Simulation summary

With DFT (PBEsol), we obtain for magnesium mercury selenide (MgHg$_5$Se$_6$) (R32) (on the lattice of MgPb5Se6) a reflectivity R(λ = 589 nm) of 37.75 %, a real part of the complex refractive index at 589 nm of 3.193, an extinction coefficient k at 589 nm of 1.714, a real part of the complex refractive index at 193 nm of 1.516 and an extinction coefficient k at 193 nm of 1.660.
Calculations on Mo$_2$PrSi$_2$C (P4/mmm) (-2.25% biaxial strain in the (001) plane) with DFT (PBEsol) yield a reflectivity R(λ = 589 nm) of 50.27 %, a real part of the complex refractive index at 589 nm of 3.238, an extinction coefficient k at 589 nm of 2.843, a real part of the complex refractive index at 193 nm of 1.873 and an extinction coefficient k at 193 nm of 2.527.
With r2SCAN meta-GGA, we obtain for Nb5MoSi2 (P-4m2) a reflectivity R(λ = 589 nm) of 56.27 %, a real part of the complex refractive index at 589 nm of 3.823, an extinction coefficient k at 589 nm of 3.421, a real part of the complex refractive index at 193 nm of 1.755 and an extinction coefficient k at 193 nm of 2.453.
Calculations on the Ag-Au-Cu compound Ag$_2$AuCu$_5$ (Amm2) with r2SCAN meta-GGA yield a reflectivity R(λ = 589 nm) of 76.10 %, a real part of the complex refractive index at 589 nm of 0.925, an extinction coefficient k at 589 nm of 3.431 and an extinction coefficient k at 193 nm of 1.457.
With DFT (PBEsol), we obtain for BaBiO3 (Pm-3m) (at 16 GPa) a reflectivity R(λ = 589 nm) of 0.357 %, a real part of the complex refractive index at 589 nm of 1.085, an extinction coefficient k at 589 nm of 0.092, a real part of the complex refractive index at 193 nm of 2.317 and an extinction coefficient k at 193 nm of 0.928.
Calculations on Hg$_3$MgSe$_2$Te$_2$ (Cmm2) with DFT (PBEsol) yield a reflectivity R(λ = 589 nm) of 34.38 %, a real part of the complex refractive index at 589 nm of 3.218, a real part of the complex refractive index at 193 nm of 1.663 and an extinction coefficient k at 193 nm of 2.163.
In the lab, unstrained KNbO3 (Amm2) shows a refractive index of 2.2 (single crystal, at 633 nm). Calculations on cubic potassium niobate (+3% uniaxial strain along [001]) with HSE06+BSE yield a reflectivity R(λ = 589 nm) of 20.94 % and a real part of the complex refractive index at 589 nm of 2.688.
With DFT (PBEsol), we obtain for Ti2PdNiSi4 (Pm) a reflectivity R(λ = 589 nm) of 53.21 %, a real part of the complex refractive index at 589 nm of 3.696, an extinction coefficient k at 589 nm of 3.089, a real part of the complex refractive index at 193 nm of 1.513 and an extinction coefficient k at 193 nm of 2.604.
With r2SCAN meta-GGA, we obtain for the Nb-Cr-Sn compound Nb$_6$Cr$_2$Sn (Imm2) (+3% biaxial strain in the (001) plane, other dimensions held) a reflectivity R(λ = 589 nm) of 59.03 %, a real part of the complex refractive index at 589 nm of 3.647, an extinction coefficient k at 589 nm of 3.743, a real part of the complex refractive index at 193 nm of 1.008 and an extinction coefficient k at 193 nm of 2.655.
With DFT (PBEsol), we obtain for the Nb-Ta-Co compound Nb$_5$Ta$_4$Co (P4/mmm) a reflectivity R(λ = 589 nm) of 62.70 %, a real part of the complex refractive index at 589 nm of 2.545, an extinction coefficient k at 589 nm of 3.837, a real part of the complex refractive index at 193 nm of 0.999 and an extinction coefficient k at 193 nm of 2.997.
Calculations on LiCoN (Pmn21) with mBEEF yield a reflectivity R(λ = 589 nm) of 49.46 %, a real part of the complex refractive index at 589 nm of 3.334, an extinction coefficient k at 589 nm of 2.757, a real part of the complex refractive index at 193 nm of 1.687 and an extinction coefficient k at 193 nm of 1.466.
Calculations on yttrium osmium oxide (Y$_6$OsO$_{12}$) (R$\bar{3}$) with r2SCAN meta-GGA yield a reflectivity R(λ = 589 nm) of 16.75 %, a real part of the complex refractive index at 589 nm of 2.330, an extinction coefficient k at 589 nm of 0.325, a real part of the complex refractive index at 193 nm of 2.682 and an extinction coefficient k at 193 nm of 0.587.
With HSE06+BSE, we obtain for strontium palladium hydride (SrPdH$_6$) (R$\bar{3}$m) a reflectivity R(λ = 589 nm) of 20.73 % and a real part of the complex refractive index at 589 nm of 2.671.
With DFT (PBEsol), we obtain for the Zr-Nb-Pt-Pd compound ZrNbPt$_2$Pd$_4$ (P4/mmm) a reflectivity R(λ = 589 nm) of 60.02 %, a real part of the complex refractive index at 589 nm of 4.902, an extinction coefficient k at 589 nm of 3.769, a real part of the complex refractive index at 193 nm of 1.038 and an extinction coefficient k at 193 nm of 1.971.
With LAK, we obtain for CdOsBr6 (R-3) a reflectivity R(λ = 589 nm) of 14.17 %, a real part of the complex refractive index at 589 nm of 2.155, an extinction coefficient k at 589 nm of 0.298, a real part of the complex refractive index at 193 nm of 1.623 and an extinction coefficient k at 193 nm of 1.014.
With DFT (PBEsol), we obtain for rubidium molybdenum fluoride (Rb$_2$MoF$_6$) (P$\bar{3}$m1) a reflectivity R(λ = 589 nm) of 5.982 %, a real part of the complex refractive index at 589 nm of 1.647, an extinction coefficient k at 589 nm of 0.000, a real part of the complex refractive index at 193 nm of 1.512 and an extinction coefficient k at 193 nm of 0.833.
With r2SCAN meta-GGA, we obtain for the Ta-Ni-Cd compound TaNi$_6$Cd (P4/mmm) (-3% biaxial strain in the (001) plane, other dimensions held) a reflectivity R(λ = 589 nm) of 68.75 %, a real part of the complex refractive index at 589 nm of 2.774, an extinction coefficient k at 589 nm of 4.611, a real part of the complex refractive index at 193 nm of 1.269 and an extinction coefficient k at 193 nm of 2.057.
Calculations on cadmium tin zinc oxide (CdSnZn$_2$O$_4$) (P2/m) with DFT (PBEsol) yield a reflectivity R(λ = 589 nm) of 30.49 %, a real part of the complex refractive index at 589 nm of 3.155, an extinction coefficient k at 589 nm of 0.945, a real part of the complex refractive index at 193 nm of 1.907 and an extinction coefficient k at 193 nm of 1.134.
Calculations on yttrium nickel oxide (YNi$_2$O$_6$) (P$\bar{3}$1m) with DFT (PBEsol) yield a reflectivity R(λ = 589 nm) of 36.94 %, a real part of the complex refractive index at 589 nm of 3.333, an extinction coefficient k at 589 nm of 1.538, a real part of the complex refractive index at 193 nm of 1.677 and an extinction coefficient k at 193 nm of 1.095.
Calculations on calcium copper vanadium sulfide (CaCu$_2$VS$_4$) (I$\bar{4}$2m) (at 3 GPa) with DFT (PBEsol) yield a reflectivity R(λ = 589 nm) of 36.73 %, a real part of the complex refractive index at 589 nm of 3.385, an extinction coefficient k at 589 nm of 1.474, a real part of the complex refractive index at 193 nm of 1.782 and an extinction coefficient k at 193 nm of 1.279.
With r2SCAN meta-GGA, we obtain for cadmium aluminum hafnium oxide (CdAl$_2$HfO$_6$) (P$\bar{6}$m2) a reflectivity R(λ = 589 nm) of 6.759 %, a real part of the complex refractive index at 589 nm of 1.694, an extinction coefficient k at 589 nm of 0.097, a real part of the complex refractive index at 193 nm of 2.111 and an extinction coefficient k at 193 nm of 0.595.
Calculations on the La-Ga-Sn compound LaGaSn (P6/mmm) with r2SCAN meta-GGA yield a reflectivity R(λ = 589 nm) of 59.20 %, a real part of the complex refractive index at 589 nm of 2.661, an extinction coefficient k at 589 nm of 3.561, a real part of the complex refractive index at 193 nm of 1.109 and an extinction coefficient k at 193 nm of 2.408.
With DFT (PBEsol), we obtain for Eu$_2$Cs$_2$PAs (P4mm) (on the lattice of Cs2Ca2PAs) a reflectivity R(λ = 589 nm) of 27.74 %, a real part of the complex refractive index at 589 nm of 3.117, an extinction coefficient k at 589 nm of 0.551, a real part of the complex refractive index at 193 nm of 1.133 and an extinction coefficient k at 193 nm of 1.149.
Calculations on platinum silicide (Pt$_2$Si$_3$) (P6$_3$/mmc) with OFR2 yield a reflectivity R(λ = 589 nm) of 47.23 %, a real part of the complex refractive index at 589 nm of 2.930, an extinction coefficient k at 589 nm of 2.601, a real part of the complex refractive index at 193 nm of 2.096 and an extinction coefficient k at 193 nm of 2.007.